| crystal | space group | case | theory | remark | A_iso(⁶⁹Ga) [MHz] | anisotropic part (A∥ − a_iso)/2 of the ⁶⁹Ga hyperfine interaction [MHz] |
|---|---|---|---|---|---|---|
| β-Ga2O3 | C2/m | Si on Ga's site next to a vacancy of Ga, charge -1, spin 1/2, on the Ga site with 4 O at a mean 1.84 Å and the Ga site with 4 O at a mean 1.84 Å, about Cs symmetry, nucleus: Ga with 6 O at 1.91 to 2.12 Å, 2.01 Å from the atom with the most spin | DD-PBE0 on HSE06 geometries | this charge is never the stable one; the isotropic part lacks core polarization | -78.6 | 0.74 |
| wurtzite GaN | P63mc | F on N's site next to a vacancy of Ga, charge +2, spin 3/2, about Cs symmetry, nucleus: Ga with 4 N at 1.93 to 1.94 Å, 1.94 Å from the atom with the most spin, mean of 2 alike | PBEsol on HSE06 geometries | a state with opposed spins is lower; the ground state is unsure; the isotropic part lacks core polarization | -29.2 | 1.12 |
| InGaZnO4 | P2/m, monoclinic | P_O defect, Ga and Zn ordered in rows, charge +2, spin 1/2, on the O site with 2 Ga and 2 Zn at a mean 2.03 Å, about C1 symmetry, nucleus: Ga with 4 O at 1.85 to 2.18 Å and 1 P at 2.32 Å, 2.32 Å from the atom with the most spin | PBEsol on HSE06 geometries | this charge is never the stable one; the isotropic part lacks core polarization | 20.3 | 7.66 |
| zinc-blende GaP | - | Ga_i defect, charge +2, spin 1/2, about Td symmetry, nucleus: Ga with 4 P at 2.33 to 2.47 Å and 1 Ga at 2.87 Å, 2.87 Å from the atom with the most spin, mean of 6 alike | r2SCAN on HSE06 geometries | the isotropic part lacks core polarization; in a test radical the isotropic part was over 25% off the all-electron value | 131 | 3.17 |
| zinc-blende GaAs | F-43m, cubic | N_As–Vac_Ga pair, charge -1, spin 1, about Cs symmetry, nucleus: Ga with 4 As at 2.46 to 2.49 Å, 4.5 Å from the atom with the most spin, mean of 2 alike | r2SCAN on HSE06 geometries | the isotropic part lacks core polarization; in a test radical the isotropic part was over 25% off the all-electron value | 14.3 | 5.04 |